Calculated properties

La$_4$AlIn$_3$Se$_8$ [Cm]; HSE; alloy formation enthalpy from the Pmc21 parent compounds LaInSe$_2$ and LaAlSe$_2$: 2.078 meV atom⁻¹